First-principles data

MnP-type NiSi(100) [Pnma, #62], 5.1 Å slab; RPBE; density of states within about 0.2 eV of the Fermi level: 0.782 states/eV per atom